Simulation summary

rev-vdW-DF2 + harmonic transition-state theory predicts that outward diffusion of O at the Ru(10-10) surface (the most weakly bound atom of an adsorbed layer of 14.4 O atoms/nm² (10 per cell), with the others left on the surface, from its most stable site up to 2.15 Å deep to that on the surface) (remark: not checked against measurements) has a decadic logarithm of the 200 °C rate coefficient in s⁻¹ of 4.2, a decadic logarithm of the 300 °C rate coefficient in s⁻¹ of 5.8 and a decadic logarithm of the 400 °C rate coefficient in s⁻¹ of 6.9.